crystal & space group & case & method & remark & result \\
\hline
Ag$_2$SnSbTe$_4$ & P2/m & - & PET-OMat-S (machine-learned potential) & - & Voigt–Reuss–Hill shear modulus 17.15 GPa; Young's modulus (Voigt–Reuss–Hill average) 45.93 GPa; Poisson's ratio ν$_H$ in the Hill approximation 0.339; polycrystalline longitudinal elastic wave velocity v$_l$ 3.163 km/s; polycrystalline transverse sound velocity 1.560 km/s; Debye temperature Θ$_D$ from the average sound velocity 170.8 K \\
Au$_6$Sn$_5$ & C2/c & - & DFT-r2SCAN & - & N(E) within ~0.4 eV of E$_F$ 0.367 states/eV per atom \\
Lu$_3$PBi$_2$ & P$\bar{3}$m1 & - & DFT-r2SCAN & - & density ρ 10.13 g/cm^3; average nearest-neighbor distance ⟨d$_{NN}$⟩ 2.945 Å; length of lattice vector a 4.188 Å; cell length c 10.52 Å; average nearest-neighbor distance at the 6-coordinate Lu site 2.990 Å \\
Cu$_3$Rh$_2$PtNi$_2$ & Cm & - & PET-OMat-S (machine-learned potential) & - & enthalpy of formation 0.02 eV atom⁻¹ \\
SbGaO$_3$ & Pm$\bar{3}$m & - & DFT-PBEsol & - & Poisson's ratio ν$_H$ in the Hill approximation 0.289; polycrystalline longitudinal elastic wave velocity v$_l$ 6.664 km/s; polycrystalline transverse sound velocity 3.629 km/s; Debye temperature Θ$_D$ from the average sound velocity 539.2 K \\
Nb$_9$AsO$_{25}$ & P4/n & +3% uniaxial strain along [110] & DFT-HSE06 & doubtful & average electron effective mass 1.14 mₑ \\
Sr$_2$SnS$_3$ & C2/c & - & DFT-PBEsol & - & direction-averaged hole mass m$_h$ (harmonic mean) 0.910 mₑ; energy relative to the ordered Immm structure 0.216 meV per atom \\
cubic CsHgCl$_3$ & Pm$\bar{3}$m & - & MACE-MPA-0 (machine-learned potential) & - & Voigt–Reuss–Hill shear modulus 11.20 GPa; Young's modulus (Voigt–Reuss–Hill average) 29.87 GPa; stiffness matrix element C11 45.13 GPa; stiffness matrix element C12 22.15 GPa; stiffness matrix element C44 11.02 GPa; Poisson's ratio ν$_H$ in the Hill approximation 0.333 \\